Simulation summary

* Ir(111)-(2×2)-O (θ = 1/4, fcc sites), C atom (bonded to 3 H and N; C-N 1.36 Å; one of 2 alike) of intact adsorbed HfCp(NMe2)3, coverage 0.98 per nm²: r2SCAN+rVV10 smallest bond length d(C–H) 1.09 Å, longest C-H bond distance 1.27 Å, vertical offset Δz from the highest non-H atom of the pre-adsorption surface 1.7 Å
* AlCl₃(ads) on β-Si₃N₄(0001), surface termination 6.0 OH/nm² + 6.0 NH/nm², coverage 0.67 per nm², intact: ωB97M-V//r2SCAN+rVV10 (remark: not checked against measurements; counts from the monomer, though the vapour can be largely dimers; the surface is metastable, as it has a lower form; a bond of the surface opens) adsorption energy, defined as E(adsorbate/surface) − E(surface) − E(free adsorbate) -2.25 eV
* Si(111), with one H on each top Si atom, etch step (*Si)3Si• + Cl2(g) → (*Si)3SiCl + Cl(g) (the dangling bond taking Cl from Cl2), 1.15 nm² cell: HSE06-D3(BJ)//r2SCAN+rVV10 (remark: this method missed its lab check on barriers; no saddle was found; other bonds change too; semilocal DFT tends to lower or remove radicals' barriers; the barrier from the intact adsorbed state is unknown) effective barrier (largest energy rise from an earlier to a later state along the pathway, including desorption) 1.55 eV
* RhHg2 (P4/mmm): RPBE + Boltzmann transport with electron-phonon scattering (remark: the same calculation in r2SCAN missed its lab check on Hall coefficients for a constant mean free path) normal Hall coefficient at 295 K (low field along a, negative for n-type conduction) -0.529 ×10⁻¹⁰ m³/C, low-field ordinary R_H (295 K, H ∥ c) -0.568 ×10⁻¹⁰ m³/C, orientationally averaged weak-field ordinary Hall coefficient at 295 K -0.542 ×10⁻¹⁰ m³/C, phonon-limited μ_H at 295 K (from directional averages) 9.5 cm²/Vs
* In₃Ir (Pnma), r2SCAN structure, axes c < a < b: DFT-r2SCAN G/A (ballistic) across (001) 0.362 ×10¹⁵ S/m², G/A (ballistic) across (100) 0.349 ×10¹⁵ S/m², G/A (ballistic) across (010) 0.371 ×10¹⁵ S/m², G/A (ballistic) across (110) 0.336 ×10¹⁵ S/m², G/A (ballistic) across (101) 0.344 ×10¹⁵ S/m², G/A (ballistic) across (011) 0.351 ×10¹⁵ S/m²
* AlIr (Pm3̄m), unsupported nanowire of diameter 0.98 nm with its axis along [110], made, 24 atoms per repeat, as Al12Ir12: DFT-r2SCAN fraction of bulk bonds broken in the ideal cut (bond cutoff 3.11 Å) 27 %, proportion of under-coordinated atoms in the unrelaxed, as-cut geometry 75 %
* polar Pca2₁ phase of Hf₀.₅Zr₀.₅O₂ with 6.25 cat.% Ga and compensating vacancies on 1.56% of O sites, (001) film at 0% biaxial strain, one quasi-random Hf15Zr15Ga2O63 cell, uniform polarization reversal with the polar and spacer layers swapping roles: DFT (LDA) (remark: the same calculation in r2SCAN+rVV10 missed its lab check; real films switch at far lower fields) intrinsic E_c from the steepest slope of the path (forward) 7.6 MV/cm, intrinsic coercive field from the maximum slope of the switching path, backward 5.6 MV/cm
* *WO₂F₂ → *WO₂F + *F on t-WSi₂(112) (tetragonal phase, Si-terminated): harmonic transition-state theory on RPBE//rev-vdW-DF2 (remark: the barrier may be too low, as DFT didn't follow the whole path) log10 of the forward rate constant in s⁻¹ at 200 °C 7.6, log10 of the forward rate constant in s⁻¹ at 300 °C 8.4, log10 of the forward rate constant in s⁻¹ at 400 °C 9.0, log10(k_rev/s⁻¹) at 300 °C, per site at unit coverages 0.1, log10 of the reactive sticking coefficient at 300 °C 0.0
* cubic strontium titanium oxide, H interstitial (Hᵢ): DD-RSH-CAM (remark: a lower state may be missing; this method missed its lab check) upper limit of the stable charge-state range 1 e, q_min (lowest stable charge state) 0.00 e
* product complex of the gas-phase protolysis Ir(acac)(CO)2 + HCl → IrCl(CO)2 + Hacac, singlet; Hacac: acetylacetone (enol), acac: acetylacetonate: ωB97X-D3(BJ) r(Ir–O) of the scissile bond 2.12 Å, Ir-O Mayer bond order (bond broken by the reaction) 0.29, r(H–Cl) of the scissile bond 4.03 Å, H-Cl Mayer bond order (bond broken by the reaction) 0.00, Ir–Cl distance (bond formed in the reaction) 2.33 Å, Ir-Cl MBO (bond formed on reaction) 0.74
* zinc blende Si₀.₅Ge₀.₅ (F4̄3m), Ge-site vacancy (V_Ge), an ordered alloy, charge -2, spin 1, about D2d symmetry, nucleus: Ge with 4 Si at 2.40 to 2.41 Å, 6.26 Å from the atom with the most spin, mean of 8 alike: PBEsol on HSE06 geometries (remark: a lower, rearranged state exists; the state is in doubt; the isotropic part lacks core polarization) a_iso(⁷³Ge) -1.10 MHz, ⁷³Ge anisotropic hf coupling A_aniso (A∥ = A_iso + 2A_aniso) -0.19 MHz
* aluminum (Fm3̄m), (3 1̄ 1) surface plane, unreconstructed, vicinal to (100): DFT-PBEsol (remark: not checked against measurements) E_vac − E_F 4.21 eV
* B2 ruthenium aluminide (Pm3̄m): r2SCAN + Boltzmann transport with electron-phonon scattering (remark: this method missed its lab check) ρ_ph(295 K) 6.68 micro-ohm cm, EMFP at 295 K (ρλ product / phonon-limited resistivity) 8.33 nm
* metallic rhodium (Fm3̄m), unsupported nanowire of diameter 0.8 nm with its axis along [111], made, 24 atoms per repeat: RPBE on rescaled r2SCAN geometries (remark: not checked against measurements) energy ΔE above the bulk crystalline phase (T = 0 K) 0.979 eV atom⁻¹, excess energy per unit nominal surface area at 0 K 2.22 J m⁻²
* non-crystalline In–Ga–Zn oxide with [In]:[Ga]:[Zn] = 1:1:4, In atom (bonded to 6 O at 2.06 to 2.55 Å), defect-free, quenched sample 3: LAK on r2SCAN geometries (remark: such values missed their lab check, which had only other elements; a learned potential made the glass; the sign means little, as η is near 1) ¹¹⁵In quadrupolar coupling constant C_Q -230 MHz
* Cl atom elimination from AlH₂Cl upon gas-phase electron capture to leave the AlH₂⁻ anion: ωB97M-V//ωB97X-D3(BJ) (remark: not checked against measurements) E_th (thermochemical, 0 K) 4.10 eV